Computed values

Compound, Symmetry, Method, Remark, Formation energy [eV per atom]
AgAl8CuW2, P312, DFT-HSE06, doubtful: it includes the strain energy of another functional's geometry, 0.03
LuO2ScY6, Fm-3m, DFT-r2SCAN, -, -1.19
MoRuSi, I4mm, TM, -, -0.48
AuInN2Zr4, P-6m2, MS-B86bl, -, -1.10
Hf5Zn, P-62m, DFT-HSE06, -, 0.03
AgCdCuGeS4, I-4, PET-MAD-S 1.6+D3(BJ) (machine-learned potential), -, -0.53
La2ZnSi, Amm2, DFT-r2SCAN, -, -0.58
OsSbV, F-43m, DFT-PBEsol, -, -0.06
AuS2Sc, P3m1, vdW-DF3-opt1, -, -1.20
IrKSe2, R-3m, DFT (LDA), -, -0.67
MgPb2Sn3Te6, C2/m, PET-OMat-S (machine-learned potential), -, -0.41
Al2In2PSb3, R3m, DFT-PBEsol, -, -0.13